| Crystal | System | Functional | Remark | Impurity segregation energy at the most favourable site with respect to a substitutional lattice site in bulk CoSi2 (negative = exothermic) [eV] |
|---|---|---|---|---|
| Mn substituting for Co at the coincidence interface of Si-terminated CoSi2(111) with Si-terminated 3C-SiC(111) | one solute atom per 1.10 nm², matched at 9:13 surface cells, rotated by 13.9°, SiC strained by 1.5% and 1.5% | PBEsol | not checked against measurements; an idealized interface, with no sites tried inside the SiC | -0.32 |